Calculated properties

tetragonal ZrNbAs (I4/mmm, no. 139), ε_biax = +1.6% in the (001) plane by PET-OMAD-S (machine-learned potential) -> volume per atom 18 Å^3/atom